surface-bound N2H4 on (001)-oriented, Mo/N-terminated beta-phase Mo2N
functional: r²SCAN+rVV10//rev-vdW-DF2
remark: the same calculation in rev-vdW-DF2 missed its lab check on binding energies
harmonic free energy of adsorption at 10 Pa (200 °C): -0.60 eV
harmonic free energy of adsorption at 10 Pa (300 °C): -0.33 eV
harmonic free energy of adsorption at 10 Pa (400 °C): -0.07 eV

CH3C(CH2)OH adsorbed on RhAl(110) exposing both Al and Rh atoms
functional: optB88-vdW//rev-vdW-DF2
remark: the same calculation in rev-vdW-DF2 missed its lab check on binding energies
harmonic free energy of adsorption at 10 Pa (200 °C): 0.29 eV
harmonic free energy of adsorption at 10 Pa (300 °C): 0.56 eV
harmonic free energy of adsorption at 10 Pa (400 °C): 0.84 eV

AlI adsorbed on IrAl(110) exposing both Al and Ir atoms
functional: RPBE//rev-vdW-DF2
remark: the same calculation in rev-vdW-DF2 missed its lab check on binding energies
harmonic free energy of adsorption at 10 Pa (200 °C): -1.74 eV
harmonic free energy of adsorption at 10 Pa (300 °C): -1.49 eV
harmonic free energy of adsorption at 10 Pa (400 °C): -1.24 eV

Si-terminated PtSi(011) slab (axes b < a < c) carrying adsorbed Si2Cl6
functional: rev-vdW-DF2
remark: this method missed its lab check on binding energies
harmonic free energy of adsorption at 10 Pa (200 °C): 0.79 eV
harmonic free energy of adsorption at 10 Pa (300 °C): 1.05 eV
harmonic free energy of adsorption at 10 Pa (400 °C): 1.30 eV

SiO(ads) on Si-terminated TiSi2(111), C54 phase
functional: optB88-vdW//rev-vdW-DF2
remark: the same calculation in rev-vdW-DF2 missed its lab check on binding energies
harmonic free energy of adsorption at 10 Pa (200 °C): -0.98 eV
harmonic free energy of adsorption at 10 Pa (300 °C): -0.73 eV
harmonic free energy of adsorption at 10 Pa (400 °C): -0.48 eV

CH3CCH(ads) on Co(0001)
functional: RPBE//rev-vdW-DF2
remark: the same calculation in rev-vdW-DF2 missed its lab check on binding energies
harmonic free energy of adsorption at 10 Pa (200 °C): -0.47 eV
harmonic free energy of adsorption at 10 Pa (300 °C): -0.20 eV
harmonic free energy of adsorption at 10 Pa (400 °C): 0.06 eV

RhI3(ads) on Rh(111)
functional: optB88-vdW//rev-vdW-DF2
remark: the same calculation in rev-vdW-DF2 missed its lab check on binding energies
harmonic free energy of adsorption at 10 Pa (200 °C): -4.90 eV
harmonic free energy of adsorption at 10 Pa (300 °C): -4.61 eV
harmonic free energy of adsorption at 10 Pa (400 °C): -4.32 eV

Si-terminated HfSi(210) (lattice constants b < c < a) with adsorbed Si3H8
functional: optB88-vdW//rev-vdW-DF2
remark: the same calculation in rev-vdW-DF2 missed its lab check on binding energies; an adsorbate has partly split
harmonic free energy of adsorption at 10 Pa (200 °C): -0.78 eV
harmonic free energy of adsorption at 10 Pa (300 °C): -0.47 eV
harmonic free energy of adsorption at 10 Pa (400 °C): -0.16 eV

Al(CH3CH(CH2)CH3)2(N(CH3)2) adsorbed on Al-terminated Al3Ti(110)
functional: optB88-vdW//rev-vdW-DF2
remark: the same calculation in rev-vdW-DF2 missed its lab check on binding energies
harmonic free energy of adsorption at 10 Pa (200 °C): -0.42 eV
harmonic free energy of adsorption at 10 Pa (300 °C): -0.11 eV
harmonic free energy of adsorption at 10 Pa (400 °C): 0.20 eV

CH(CH2CH3)CH2CH2CH2CH2 ring adsorbed on Ni(111)
functional: optB88-vdW//rev-vdW-DF2
remark: the same calculation in rev-vdW-DF2 missed its lab check on binding energies
harmonic free energy of adsorption at 10 Pa (200 °C): 0.32 eV
harmonic free energy of adsorption at 10 Pa (300 °C): 0.58 eV
harmonic free energy of adsorption at 10 Pa (400 °C): 0.83 eV

C2H2(ads) on Pt(111)
functional: optB88-vdW//rev-vdW-DF2
remark: the same calculation in rev-vdW-DF2 missed its lab check on binding energies
harmonic free energy of adsorption at 10 Pa (200 °C): -1.25 eV
harmonic free energy of adsorption at 10 Pa (300 °C): -0.99 eV
harmonic free energy of adsorption at 10 Pa (400 °C): -0.73 eV

CH3N(CH3)CH2C(CH3)O adsorbed on Ni-terminated δ-Ni2Si(100) (axes b < a < c)
functional: optB88-vdW//rev-vdW-DF2
remark: the same calculation in rev-vdW-DF2 missed its lab check on binding energies
harmonic free energy of adsorption at 10 Pa (200 °C): -0.47 eV
harmonic free energy of adsorption at 10 Pa (300 °C): -0.15 eV
harmonic free energy of adsorption at 10 Pa (400 °C): 0.16 eV

SiHCl3 adsorbed on Mo(110)
functional: r²SCAN+rVV10//rev-vdW-DF2
remark: the same calculation in rev-vdW-DF2 missed its lab check on binding energies; some starts fell apart, so it may be short-lived
harmonic free energy of adsorption at 10 Pa (200 °C): 0.47 eV
harmonic free energy of adsorption at 10 Pa (300 °C): 0.71 eV
harmonic free energy of adsorption at 10 Pa (400 °C): 0.95 eV

SiF4 adsorbed on Ti5Si3(0001) exposing both Si and Ti atoms
functional: rev-vdW-DF2
remark: this method missed its lab check on binding energies; the program warned about an electronic state
harmonic free energy of adsorption at 10 Pa (200 °C): -0.25 eV
harmonic free energy of adsorption at 10 Pa (300 °C): 0.00 eV
harmonic free energy of adsorption at 10 Pa (400 °C): 0.24 eV

AlH2Cl(ads) on Cu(111)
functional: r²SCAN+rVV10//rev-vdW-DF2
remark: the same calculation in rev-vdW-DF2 missed its lab check on binding energies
harmonic free energy of adsorption at 10 Pa (200 °C): -0.86 eV
harmonic free energy of adsorption at 10 Pa (300 °C): -0.62 eV
harmonic free energy of adsorption at 10 Pa (400 °C): -0.37 eV

C2H4 adsorbed on Ru(10-15)
functional: rev-vdW-DF2
remark: this method missed its lab check on binding energies
harmonic free energy of adsorption at 10 Pa (200 °C): -0.60 eV
harmonic free energy of adsorption at 10 Pa (300 °C): -0.35 eV
harmonic free energy of adsorption at 10 Pa (400 °C): -0.11 eV